r2SCAN+rVV10 predicts that the band of the bend of CH bonded to two C and Ru (mixed with the C-C stretch of CH bonded to two C and Ru; the highest in wavenumber of 6 such; 2 modes per cell) at the reacting site before the step C5H5* → C5H4* + H* (earlier: Cp is adsorbed alone) on bare Ru(0001) (1.0 nm² cell) has a share of the named motion in the band of 51 %.
r2SCAN+rVV10 gives the band of the skeletal bend at CH bonded to two C and Ru (mixed with the bend of CH bonded to two C and Ru; skeletal bend at Ru bonded to four Al and five C; the higher in wavenumber of 2 such; 2 modes per cell) at the reacting site after the step RuCp2 → Ru(C5H5)* + C5H5* on bare aluminum (111) substrate (A<sub>cell</sub> = 1.1 nm²) (remark: the product may have lower forms) a share of the named motion in the band of 52 %.